First-principles data

Task: estimate the HSE06@PBE result for In$_4$P$_3$As (Cm, No. 8) (-1% biaxial strain in the (010) plane).
Answer: calculated smallest direct gap 1.068 eV

Q: What does LDA give for InGaAl2O6 (Cm) (+0.75% biaxial strain in the (010) plane)?
A: The calculated smallest direct gap is 2.780 eV.

Q: What does r2SCAN0 give for BaCaZr$_2$O$_6$ (P4/mmm, No. 123)?
A: The calculated smallest direct gap is 6.334 eV.

Task: estimate the r2SCAN result for Y2ScInN4 (C2/m) (-2.4% uniaxial strain along [001]).
Answer: calculated smallest direct gap 1.727 eV

Task: estimate the r2SCAN result for Cd2SSe (Pmn21).
Answer: calculated smallest direct gap 1.244 eV

Task: estimate the mBJ result for ZnSiN2 (R3m).
Answer: calculated smallest direct gap 1.256 eV

Q: What does GW (G0W0 from PBE) give for lanthanum orthoarsenate (I4$_1$/amd, No. 141) (at 16 GPa)?
A: The calculated smallest direct gap is 7.120 eV.

Task: estimate the PBEsol result for Ba$_2$SnTiO$_6$ (R$\bar{3}$m, No. 166) (on the lattice of Pb2SnTiO6).
Answer: calculated smallest direct gap 2.746 eV

Task: estimate the PBE+D3(BJ) result for P$_2$Te$_3$ (Pnma, No. 62) (remark: doubtful: the gap is so narrow that the bands may be crossed or inverted).
Answer: calculated smallest direct gap 0.371 eV

Q: What does PBEsol give for LuYO$_3$ (P3m1, No. 156) (+2% biaxial strain in the (0001) plane)?
A: The calculated smallest direct gap is 4.356 eV.

Q: What does HSE06 give for Sc2YN3 (Immm) (on the lattice of Sc2InN3)?
A: The calculated smallest direct gap is 1.449 eV.

Q: What does HSE06 give for a free-standing 2D crystal of HfTe$_2$I$_2$?
A: The calculated smallest direct gap is 1.877 eV.

Q: What does HSE06@PBE give for cubic perovskite barium zirconium oxide?
A: The calculated smallest direct gap is 5.299 eV.
In the lab, it shows a smallest direct gap of 5.3 eV (cubic perovskite, Γ-Γ).

Q: What does rev-vdW-DF2 give for HfTiS4 (P2/m)?
A: The calculated smallest direct gap is 0.420 eV.

Q: What does HSE06 give for Zn$_4$Se$_3$Te (P3m1, No. 156)?
A: The calculated smallest direct gap is 1.612 eV.

Task: estimate the PBEsol result for Sc3BiO6 (R3) (+1% uniaxial strain along [0001]).
Answer: calculated smallest direct gap 3.069 eV

Task: estimate the PBEsol result for copper aluminum dioxide (Cmc2$_1$, No. 36) (at 2.5 GPa).
Answer: calculated smallest direct gap 0.307 eV

Q: What does PBE0@PBE give for Hf$_2$Zr$_2$SnS$_{10}$ (P$\bar{3}$m1, No. 164) (-0.75% biaxial strain in the (0001) plane)?
A: The calculated smallest direct gap is 3.205 eV.

Task: estimate the HSE06@PBE result for NaTlZn$_2$F$_6$ (Pmm2, No. 25) (at 2.5 GPa).
Answer: calculated smallest direct gap 5.644 eV

Q: What does PBE give for LaYAl$_2$O$_6$ (R32, No. 155) (-1% uniaxial strain along [0001])?
A: The calculated smallest direct gap is 4.616 eV.

Task: estimate the LDA result for MgCdPb2O6 (R3).
Answer: calculated smallest direct gap 0.295 eV

Q: What does PBE0 give for ScAlN$_2$ (P3m1, No. 156) (at 20 GPa)?
A: The calculated smallest direct gap is 4.292 eV.

Q: What does PBE give for a sheet of Ti2PtS3Se3?
A: The calculated smallest direct gap is 0.209 eV.

Task: estimate the HSE06@PBE result for InGa$_3$S$_4$ (P3m1, No. 156).
Answer: calculated smallest direct gap 2.061 eV